DFT results

## CuAu-ordered copper aluminum selenide
r2SCAN meta-GGA results
calculated VBM–CBM gap: 1.18 eV
measured: CuAlSe2 (chalcopyrite, I-42d): band gap 2.67 eV (298 K)

## GeSn2Si (Cm)
GFN1-xTB (tight binding) results
cell volume per atom: 29.0 Å³ per atom

## CrSnO2 (P63/mmc, no. 194), +0.75% biaxial strain in the (11-20) plane
TASK results
magnetization M: 0.75 Bohr magnetons per atom

## SbSeBr (antimony selenide bromide) (P3m1, no. 156)
MGGAC results
calculated minimum direct band gap: 1.341 eV

## Sn4MgS5 (R-3m, no. 166)
MACE-MPA-0 (machine-learned potential) results
formation enthalpy: -0.57 eV/atom

## Ge3Si6C (Cm), -3% uniaxial strain along [001]
HSE06 hybrid DFT results
cell volume per atom: 18.4 Å³ per atom

## CaTiF6 (calcium fluorotitanate) (Fm-3m, no. 225)
r2SCAN meta-GGA results
remark: without LO-TO splitting
highest phonon wavenumber at q = 0 (without LO–TO splitting): 655 cm^-1

## ε-diindium trisulfide
r2SCAN meta-GGA results
total energy with respect to the C2/m structure: -10.78 meV per atom

## ordered Sn0.1Ge0.3Si0.6 (R3m, no. 160), +2.4% biaxial strain in the (0001) plane, other dimensions held
MACE-MPA-0 (machine-learned potential) results
remark: without LO-TO splitting
highest phonon wavenumber at q = 0 (without LO–TO splitting): 389 cm^-1

## RbKCd2As2 (P-3m1), on the lattice of RbKCd2P2
r2SCAN meta-GGA results
mean NN distance: 2.901 Å
average distance from the As site to its 3 nearest neighbors: 2.546 Å

## SnGe8Pb3 (Pmm2, no. 25)
PET-MAD-S 1.6 (machine-learned potential) results
cell volume per atom: 28.5 Å³ per atom

## BiP3 (R3, no. 146)
PET-OMAD-S (machine-learned potential) results
cell volume per atom: 23.2 Å³ per atom

## Pb2SiGe3 (Cm)
DFT (PBEsol) results
compression modulus: 50 GPa

## Mg2CdHgTe4 (Pm, no. 6)
SOGGA results
hole eff. mass (directional harmonic avg.): 0.261 m₀
ΔH_mix relative to MgCdTe2 (Amm2) and MgHgTe2 (Amm2): 0.001 meV per atom

## SrAl2H2 (P-3m1)
revTPSS results
density of states within about 0.2 eV of the Fermi energy: 0.055 states/eV per atom

## RbCaAs (P4/nmm, no. 129)
HSE06 hybrid DFT results
formation enthalpy: -0.95 eV/atom

## orthorhombic copper germanium selenide (Imm2, no. 44)
DFT-LDA results
density of states within about 0.2 eV of the Fermi energy: 0.143 states/eV per atom

## Ti2RuRh (Fm-3m, no. 225)
DFT-LDA results
formation enthalpy: -0.73 eV/atom

## CsNbO3 (cesium metaniobate) (R3m, no. 160)
WC results
formation enthalpy: -2.44 eV/atom

## HfZn3 (Pm-3m, no. 221)
r²SCAN+SOC results
density of states within about 0.2 eV of the Fermi energy: 0.567 states/eV per atom
mean Fermi velocity ⟨v_F⟩: 5.051 10⁵ m/s

## HgZn4SeTe4 (Cm, no. 8)
DFT (PBEsol) results
effective mass of electrons: 0.05 m₀

## Cu2PbGeCl6 (R-3, no. 148)
EV93 results
calculated minimum direct band gap: 1.996 eV

## BaCa8As6 (R-3, no. 148)
DFT-LDA results
effective mass of electrons: 0.68 m₀

## In2GaN3 (P-3m1), -1.5% uniaxial strain along [0001]
DFT (PBEsol) results
lowest zone-centre optic mode frequency (negative when imaginary): 109.0 cm^-1
average lattice thermal conductivity at 300 K: 4.113 W/m·K
lattice contribution to the thermal conductivity normal to the c axis at 300 K: 3.938 W/m·K
lattice thermal conductivity κ_L along c at 300 K: 4.461 W/m·K
orientation-averaged phonon thermal conductivity at 300 K for isotopically pure material: 4.117 W/m·K

## VSn (R-3m, no. 166)
LAK results
formation enthalpy: 0.45 eV/atom

## ZrTi2Al4 (I4/mmm)
r2SCAN meta-GGA results
formation enthalpy: -0.49 eV/atom

## RbI2 (C2/m, no. 12), on the lattice of CsI2
r2SCAN meta-GGA results
average electronic part of the relative permittivity: 3.689
n_∞ (orientational average): 1.921

## Ba4MgAl (P4/mmm, no. 123), on the lattice of Ba4MgIn
WC+SOC results
density of states within about 0.2 eV of the Fermi energy: 0.876 states/eV per atom

## RbCsHgTe (F-43m, no. 216)
PET-OMat-S (machine-learned potential) results
formation enthalpy: -0.77 eV/atom

## ordered RuSi0.5Ge1.5 (P3m1, no. 156)
HSEsol+SOC results
calculated VBM–CBM gap: 0.00 eV

## AlB7N8 (P3m1, no. 156), +1% biaxial strain in the (0001) plane
RS-DDH results
calculated VBM–CBM gap: 5.20 eV

## InGaSSe2 (Cc), -0.5% biaxial strain in the (010) plane
DFT (PBEsol) results
cell volume per atom: 25.3 Å³ per atom